- IrCuGe₂ (Pnnm), (010) facet, 13.1 Å thick layer: rSCAN work function 4.63 eV
- Hf₂V₂S₃Se₅, freestanding sheet: DFT-PBEsol work function 5.39 eV
- FeCoB₂ (Pmn2₁), (100) facet, 9.0 Å thick layer: DFT-PBEsol work function 5.15 eV
- NaMoO₂ (R3̄m), (112̄0) facet, 4.2 Å thick layer: DFT-PBEsol work function 2.46 eV